First-principles data

formula & space group & case & functional & remark & result \\
\hline
h-BN & P6$_3$/mmc & antisite B on the N sublattice next to antisite B on the N sublattice (BN–BN), at the measured lattice, charge -1, spin 1/2, about Cs symmetry, nucleus: N with 3 B at 1.38 to 1.43 Å, 2.53 Å from the atom with the most spin & HSE & - & a$_{iso}$(¹⁴N) -1.39 MHz; ¹⁴N dipolar HFCC A$_{dip}$ (A∥ = A$_{iso}$ + 2A_dip) -0.35 MHz; ¹⁴N NQCC 0.95 MHz; asymmetry parameter η 0.56; N↑ − N↓ in the atom's Voronoi cell -0.003 electrons; PAW-sphere s spin population of the atom -0.001 electrons \\
wurtzite AlN & - & substitutional C impurity at the N site next to a substitutional Ca impurity at the Al site (CN–CaAl), charge -1, spin 1/2, about C3v symmetry, nucleus: N with 3 Al at 1.82 to 1.84 Å and 1 Ca at 2.19 Å, 3.59 Å from the atom with the most spin, mean of 3 alike & r2SCAN on HSE06 geometries & in a test radical the isotropic part was over 25% off the all-electron value & a$_{iso}$(¹⁴N) 0.43 MHz; ¹⁴N dipolar HFCC A$_{dip}$ (A∥ = A$_{iso}$ + 2A_dip) 0.31 MHz \\
MgO & Fm$\bar{3}$m & substitutional N impurity at the O site next to an O vacancy (NO–VO), charge +2, spin 1/2, about C2 symmetry, nucleus: N with 6 Mg at 2.07 to 2.22 Å, part of the defect and with the most spin & DD-PBE0 on HSE06 geometries & - & a$_{iso}$(¹⁴N) 13.1 MHz; ¹⁴N dipolar HFCC A$_{dip}$ (A∥ = A$_{iso}$ + 2A_dip) 36.4 MHz; ¹⁴N NQCC 6.58 MHz; N↑ − N↓ in the atom's Voronoi cell 0.815 electrons \\
bixbyite In$_2$O$_3$ & - & substitutional Ga impurity at the In site next to a substitutional N impurity at the O site (GaIn–NO), charge 0, spin 1/2, on the In site with 6 O at a mean 2.19 Å, about C1 symmetry, nucleus: N with 1 Ga at 2.00 Å and 3 In at 2.18 to 2.49 Å, part of the defect and with the most spin & HSE & - & a$_{iso}$(¹⁴N) 24.9 MHz; ¹⁴N dipolar HFCC A$_{dip}$ (A∥ = A$_{iso}$ + 2A_dip) 37.0 MHz; ¹⁴N NQCC 4.96 MHz; asymmetry parameter η 0.23; N↑ − N↓ in the atom's Voronoi cell 0.839 electrons; PAW-sphere s spin population of the atom 0.019 electrons \\
wurtzite GaN & P63mc & Ge on Ga's site next to Mn on Ga's site, charge +1, spin 2, about C1 symmetry, nucleus: N with 1 Mn at 1.92 Å and 3 Ga at 1.97 Å, 1.92 Å from the atom with the most spin & DD-PBE0 on HSE06 geometries & - & a$_{iso}$(¹⁴N) -3.16 MHz; ¹⁴N dipolar HFCC A$_{dip}$ (A∥ = A$_{iso}$ + 2A_dip) -1.64 MHz; ¹⁴N NQCC 0.94 MHz; N↑ − N↓ in the atom's Voronoi cell -0.069 electrons \\
sinoite (Si$_2$N$_2$O) & - & substitutional F impurity at the O site next to a substitutional P impurity at the Si site (FO–PSi), charge +1, spin 1/2, about C1 symmetry, nucleus: N with 1 P at 1.64 Å and 2 Si at 1.76 to 1.78 Å, 1.64 Å from the atom with the most spin & HSE & - & a$_{iso}$(¹⁴N) 14.8 MHz; ¹⁴N dipolar HFCC A$_{dip}$ (A∥ = A$_{iso}$ + 2A_dip) 7.73 MHz; ¹⁴N NQCC -2.61 MHz; asymmetry parameter η 0.68; N↑ − N↓ in the atom's Voronoi cell 0.133 electrons; PAW-sphere s spin population of the atom 0.007 electrons \\
ZrSiO$_4$ & I4$_1$/amd & substitutional N impurity at the O site (NO), charge +2, spin 1/2, about C1 symmetry, nucleus: N with 1 O at 1.40 Å, 1 Si at 1.83 Å and 1 Zr at 2.21 Å, part of the defect and with the most spin & PBEsol on HSE06 geometries & a lower, rearranged state exists & a$_{iso}$(¹⁴N) 24.3 MHz; ¹⁴N dipolar HFCC A$_{dip}$ (A∥ = A$_{iso}$ + 2A_dip) 36.4 MHz; ¹⁴N NQCC -5.84 MHz; N↑ − N↓ in the atom's Voronoi cell 0.696 electrons \\
alpha-Al$_2$O$_3$ & R$\bar{3}$c & substitutional F impurity at the O site next to a substitutional N impurity at the O site (FO–NO), charge -1, spin 1/2, about C1 symmetry, nucleus: N with 4 Al at 1.83 to 1.90 Å, part of the defect, 3.24 Å from the atom with the most spin & PBEsol on HSE06 geometries & this charge is never the stable one & a$_{iso}$(¹⁴N) 13.6 MHz; ¹⁴N dipolar HFCC A$_{dip}$ (A∥ = A$_{iso}$ + 2A_dip) 0.60 MHz; ¹⁴N NQCC -0.60 MHz; N↑ − N↓ in the atom's Voronoi cell 0.020 electrons \\